Calculated properties

Q: What does harmonic transition-state theory on rev-vdW-DF2 give for the reaction BF* → B* + F* on Rh(211) (remark: this method missed its lab check on barriers)?
A: The log10 k_fwd (s⁻¹) at 200 °C is -4.3, the log10 k_fwd (s⁻¹) at 300 °C is -1.3, the log10 k_fwd (s⁻¹) at 400 °C is 0.8 and the log10 of the site-normalized backward rate constant in s⁻¹ at unit coverages, 300 °C is 5.8.

Q: What does transition-state theory on rev-vdW-DF2//r2SCAN+rVV10 give for tricarbonyl(cycloheptatriene)molybdenum adsorbed on a-TiO2 slab with 4.1 surface OH per nm² (1.46 nm² supercell, gas pressure 10 Pa) (remark: not checked against measurements; one patch of a glass that a learned potential made)?
A: The log10 of the fractional coverage of physisorbed or chemisorbed intact molecules in equilibrium with the gas at 250 °C, not counting reactions is -6.9.

Q: What does r2SCAN+rVV10 give for P42/nmc HfO2 containing 6.25 cation% Al, 6.25 cation% Y and compensating vacancies on 3.12% of O sites (relaxed lattice parameters and positions (zero stress), one Hf28Al2Y2O62 SQS, no configurational averaging) (remark: this method missed its lab check; the tetragonal cell is distorted, and is tetragonal only on average)?
A: The ⟨ε^S⟩, static relative permittivity is 26.1, the smallest principal static relative permittivity, strain-clamped is 22.4, the intermediate principal static κ at fixed strain is 24.2 and the largest principal static dielectric constant at fixed strain is 31.7.

Q: What does LAK on r2SCAN geometries give for an O atom (bonded to 3 In and 1 Ga; to 2 In and 1 Ga without the defect; 2.83 Å from the defect) at an O vacancy holding one H (charge -1; as H on metal; the missing O was bonded to 2 In and 1 Ga; nearest metals Ga at 2.0 Å, In at 2.7 Å, In at 3.0 Å, In at 3.1 Å and In at 3.4 Å) in amorphous In-Ga-Zn oxide (In:Ga:Zn = 10:1:1) (remark: such values missed their lab check; a learned potential made the glass; it may ionize in a larger cell; metals trap two of the electrons, and in HSE06 such forms are almost never as stable as charge +1; includes a lasting rearrangement of the glass)?
A: The C_Q (e²qQ/h) of ¹⁷O is 2.26 MHz.

Q: What does ωB97M-V//ωB97X-D3(BJ) give for the gas-phase dissociative ionization e⁻ + Te(NMe2)(OH) → Te(OH) + NMe2⁺ + 2 e⁻ (remark: not checked against measurements; a ground state's spin is unsure; the ion is taken intact, though it has a lower isomer)?
A: The thermochemical threshold E_th(0 K) is 10.76 eV.

Q: What does scalar-relativistic r2SCAN give for a free pair of neutral indium and tungsten atoms (lowest state identified, spin-unrestricted SCF)?
A: The 2M_S at R = 1.1 Å is 3, the 2M_S at R = 1.2 Å is 3, the 2M_S at R = 1.3 Å is 3, the 2M_S at R = 1.4 Å is 3, the 2M_S at R = 1.5 Å is 3 and the 2M_S at R = 1.6 Å is 3.

Q: What does r2SCAN-D4//ωB97X-D3(BJ) give for the gas-phase dissociation TeCl(SH) → TeCl + SH (remark: not checked against measurements)?
A: The D_0 is 2.23 eV.

Q: What does HSE06-D3(BJ)//r2SCAN+rVV10 with a ωB97M-V cluster correction give for the reaction BH3(g) → BH2* + H* (dissociative adsorption) at the two atoms of one dimer (bare Si and bare Si) on otherwise Br-terminated Si(001)-(2×1) (2.36 nm² slab cell) (remark: not checked against measurements)?
A: The reaction energy from separated reactants to product is -2.22 eV.

Task: estimate the LDA result for S-substituted anatase TiO2 (1 S on O sites per 8 formula units) (stress-free, space group Cm, the ideal anatase cell's axes a ≤ b, single domain at 0 K and fixed strain) (remark: the same calculation in r2SCAN+rVV10 missed its lab check; functionals give different space groups; the cell is polar, so this may be a frozen ferroelectric's response).
Answer: large-signal ε_r (E ∥ b, ±1 MV/cm) 94.0, induced dipole moment per unit volume along b in a 1 MV/cm field 8.23 μC cm⁻² and stored energy density at 1 MV/cm along the b axis 3.39 J/cm³

Q: What does r2SCAN + transition-state theory with r2SCAN vibrations give for V_Al–V_Ti complex in TiAl2 (#65) (cell chosen so that a < b) (remark: this method missed its lab check on diffusion in compounds; a lower path may exist; uses lower magnetic states in which it wasn't relaxed)?
A: The log₁₀ of the defect's own diffusivity parallel to b (cm²/s, not multiplied by defect concentration) at 300 °C is -15.7.

Q: What does r2SCAN+rVV10 give for the reaction Si-O + HBr → Si-Br + H-O of one molecule with one Si-O bond in P-doped amorphous SiO2 (PSG) with eight Si atoms for every P atom (simulation cell Si32P4O74) (for one representative 1.61 Å Si–O bond, attacked Si coordinated by 4 O, leaving O by 2 Si, Si–O–Si angle 158°) (remark: the glass is a bond-switching model)?
A: The zero-point energy correction to the pre-reaction complex energy (relative to the free gas and the empty glass) is 0.06 eV, the ΔZPE‡ relative to the separated gas molecule and glass host is 0.11 eV and the ZPE correction to ΔE_rxn (relative to the separated gas molecule and glass) is 0.14 eV.

Task: estimate the rev-vdW-DF2//r2SCAN+rVV10 result for bis(ethylbenzene)molybdenum adsorbed on a full inhibitor layer of aniline (bound by aniline → C6H6N* + ½ H2; 2.6 per nm²) on pristine Mo(110) (lateral cell area: 1.54 nm²) (remark: not checked against measurements; a structure isn't fully relaxed).
Answer: adsorption energy for molecular (undissociated) adsorption, negative if favorable -0.80 eV

Q: What does HSE06 on HSE06+D3(BJ) geometries give for a Hf atom (bonded to 7 O at 1.98 to 2.34 Å; 2.0 Å from the defect's centre; 2.9 Å into the amorphous HfO2 from the interface) at an O dangling bond (backed by two Hf) (charge -1; 1.6 Å into the amorphous HfO2 from the interface) in a stack of a-HfO2/1L-WSe2 heterostructure (remark: one small model of the interface)?
A: The q_IAO(Hf) in the ground state is 1.58 e.

Task: estimate the r2SCAN+rVV10 result for a rearranged form of amorphous Si3N4 with F and NH, after replacing 1.7 N per nm² by 3 F each (lateral cell area of 1.16 nm²) (remark: a rebuilt layer, which a real surface needn't reach; one patch of a glass that a learned potential made).
Answer: change in vacuum level on surface modification, aligned to the potential in the slab interior 0.01 eV

Task: estimate the scalar-relativistic r2SCAN result for a free pair of neutral arsenic and bromine atoms (for the lowest state found, signed by the polarity of the bromine end).
Answer: dipole moment with the atoms 1.2 Å apart 2.14 D, dipole moment with the atoms 1.3 Å apart 2.16 D, dipole moment with the atoms 1.4 Å apart 2.12 D, dipole moment with the atoms 1.5 Å apart 2.00 D, dipole moment with the atoms 1.6 Å apart 1.80 D and dipole moment with the atoms 1.8 Å apart 1.19 D

Task: estimate the PBEsol + Boltzmann transport with a constant relaxation time result for CdAuSr (#62) (after r2SCAN structural relaxation, unit cell with b < a < c) (remark: the same calculation in r2SCAN missed its lab check on Hall coefficients for a constant mean free path).
Answer: ordinary Hall coefficient R_0 at 295 K in a weak field parallel to a (negative for electron-like carriers) 5.02 ×10⁻¹⁰ m³/C, ordinary R_H at 295 K (H ∥ b, low-field limit, negative if electron-like) -2.78 ×10⁻¹⁰ m³/C, low-field ordinary Hall coefficient R_H at 295 K for B ∥ c 0.969 ×10⁻¹⁰ m³/C and direction-averaged initial slope dρ_H/dB of the ordinary Hall resistivity at 295 K (negative if electron-like) 1.07 ×10⁻¹⁰ m³/C

Q: What does r²SCAN give for an O atom (bonded to 2 In and 2 Zn; 3.82 Å from the defect) at an O vacancy holding one H (charge +1; as H on metal; the missing O was bonded to 1 In and 2 Zn; nearest metals Zn at 1.9 Å, In at 2.0 Å, Zn at 2.0 Å, In at 3.2 Å and Zn at 3.3 Å) in amorphous In-Zn oxide (In:Zn = 1:2) (remark: such values missed their lab check; a learned potential made the glass)?
A: The C_Q (e²qQ/h) of ¹⁷O is -2.84 MHz and the η_Q is 0.73.

Task: estimate the rev-vdW-DF2 on r2SCAN+rVV10 geometries result for the reaction Ga-O + H2 → Ga-H + H-O of one molecule with one Ga-O bond in amorphous InGaZnO4 (at one 1.86 Å bond picked as typical, with the attacked Ga bonded to 4 O, and the leaving O to 2 Ga, 1 Zn and 1 In at angles of 83°, 98° and 116° to the bond) (remark: the same calculation in r2SCAN+rVV10 missed its lab check on reaction energies; a learned potential made the glass; other bonds change too; the search is unsure in glasses with a metal; reducing the cations instead may be far more favourable; the attacked bond doesn't fully break).
Answer: reaction energy relative to the gas-phase molecule and the pristine glass (negative = exothermic) 0.68 eV

Task: estimate the harmonic transition-state theory on r2SCAN+rVV10//rev-vdW-DF2 result for the reaction Mo((CH3)3CN)2(N(CH3)2)2(NH)* + H* → Mo((CH3)3CN)2(N(CH3)2)(NH)* + HN(CH3)2* on Mo/N-terminated β-Mo2N(001) (remark: the same calculation in rev-vdW-DF2 missed its lab check on barriers).
Answer: log10 k_fwd (s⁻¹ per site, unit coverages) at 200 °C -6.4, log10 k_fwd (s⁻¹ per site, unit coverages) at 300 °C -2.9 and log10 k_fwd (s⁻¹ per site, unit coverages) at 400 °C -0.4

Q: What does ωB97M-V//ωB97X-D3(BJ) give for the removal of one bromine atom from an isolated ScOBr molecule to leave ScO (remark: not checked against measurements)?
A: The D_0 is 4.16 eV.

Q: What does r2SCAN + T-matrix and Boltzmann transport give for Fe on Al's site in wurtzite AlN (P63mc) (neutral, 5 unpaired electrons, 1e20 defects/cm³, averaged over directions) (remark: this method missed its lab check; leaves out scattering by the defect's spin or reorientation)?
A: The phonon thermal conductivity at room temperature with mean free paths limited to 20 nm by boundary scattering is 30.6 W/(m·K), the phonon thermal conductivity at room temperature with mean free paths limited to 100 nm by boundary scattering is 66.9 W/(m·K) and the phonon thermal conductivity at room temperature with mean free paths limited to 1000 nm by boundary scattering is 121 W/(m·K).

Q: What does B3LYP-D4/C-PCM give for the intermediate in the aqueous cleavage of the Si-O bond of Si(NHSiH3)2(OH)-OSiH3 (a cluster model of silicon oxynitride) by HF2⁻ (3 further explicit waters, etchant at 1 mol/L, associative path; at this point: adduct)?
A: The distance between the central Si and the leaving O is 1.751 Å, the new-bond length d(Si–F) is 1.783 Å and the new bond–leaving group bond angle is 179 degrees.

Task: estimate the ωB97X-D3(BJ) result for the product complex of the gas-phase reaction CoCp(CO)2 + Si(NH2)4 → Co(NH2)(CO)2 + Si(NH2)3(cyclo[CHCHCHCHCH]) (singlet; second reactant: a molecular model of an amino group; surface modeled: silicon nitride).
Answer: r_Si–C (bond formed during the reaction) 1.96 Å and Mayer bond order of the Si–C bond formed in the reaction 0.88

Task: estimate the RPBE//rev-vdW-DF2 result for the reaction SiCl2I2* → SiCl2I* + I* on Si-terminated tetragonal MoSi2(112) (remark: not checked against measurements; an adsorbate has partly split).
Answer: reaction energy for separately adsorbed reactants and products -1.58 eV

Task: estimate the DD-r2SCAN result for N on O's site next to a vacancy of O in alpha-Al2O3 (R-3c) (in the lowest form on its migration path) (remark: a rival form or path lies close; not checked against measurements).
Answer: trace of the relaxation volume tensor for q = -1, E_F at the VBM 1.8 Å³ and relaxation volume for q = -1, E_F at the CBM -6.3 Å³

Q: What does LC-ωPBE-D3(BJ)/SMD//B3LYP-D4 give for the cleavage of the Si-Si bond in the silicon model cluster Si(SiH3)(OH)2-SiH3 by HF assisted by a second HF in water (associative route in 1 M pre-associated etchant with 3 extra explicit solvent waters) (remark: this method missed its lab check)?
A: The effective activation Gibbs energy at 25 °C (maximum rise above the lowest preceding minimum, reactants included) is 94.7 kJ mol⁻¹ and the common logarithm of the transition-state theory (TST) rate per bond per second with 1 molar pre-associated etchant at 25 °C is -3.8.

Q: What does RPBE-D3//r2SCAN+rVV10 give for SnI4 on α-cristobalite SiO2(101) with 4.9 single silanols per nm² (associative (non-dissociative) adsorption at 0.61 nm⁻²) (remark: the same calculation in r2SCAN+rVV10 missed its lab check)?
A: The E_ad (negative values indicate attraction to the surface) is -0.63 eV.

Task: estimate the ωB97M-V//r2SCAN+rVV10 result for MoO2Cl2 adsorbed on a free monolayer of WS2 (coverage 0.72 per nm², intact) (remark: not checked against measurements).
Answer: E_ad (negative values indicate attraction to the surface) -0.49 eV

Task: estimate the r2SCAN-D4//ωB97X-D3(BJ) result for the gas-phase electron-impact dissociative ionization SnF4(NH3) + e⁻ → NH3⁺ + SnF4 + 2e⁻ (remark: not checked against measurements).
Answer: thermochemical threshold E_th(0 K) 11.16 eV

Task: estimate the transition-state theory on PBEsol with r2SCAN+rVV10's prefactor result for Rh/Cu(100), single adatom at a close-packed step (remark: the same calculation in r2SCAN+rVV10 missed its lab check on barriers; the adatom is metastable, as it's lower once it enters or rearranges the surface).
Answer: k_terrace per path for hopping (T = 25 °C) 0.00014 s⁻¹, k_terrace per path for hopping (T = 100 °C) 0.28 s⁻¹, k_terrace per path for hopping (T = 250 °C) 1600 s⁻¹ and k_terrace per path for hopping (T = 400 °C) 200000 s⁻¹

Task: estimate the CCSD(T)//PBE0-D3(BJ) result for the gas-phase reaction TiCl4 + H2O → TiCl3(OH) + HCl (remark: not checked against measurements; the barrier from the reactants' complex may be much higher).
Answer: Δ‡H (one step, 298 K, from separated reactants) 44.6 kJ mol⁻¹

Q: What does rev-vdW-DF2 give for atomic Cl adlayer on Al/Ir-terminated IrAl(110) (simulation cell of 1.02 nm² in the surface plane) (remark: not checked against measurements)?
A: The adlayer formation energy per adsorbate at 8.8/nm², with gas-phase Cl2 as the reference state is -1.77 eV and the adlayer formation energy per adsorbate at 11.7/nm², with gas-phase Cl2 as the reference state is -1.41 eV.